Calculated properties

N on O's site in amorphous InGaZnO4 of low density (5.24 g/cm³) (at an O site originally bonded to Zn at 2.02 Å, Zn at 2.04 Å, In at 2.22 Å, In at 2.23 Å) was studied in r²SCAN (remark: a learned potential made the glass; not checked against measurements, and a related check on crystals missed; the RPA puts such levels lower in energy; one site in one model; includes a lasting rearrangement of the glass), where its (+/-) transition level below the conduction band equals 0.80 eV.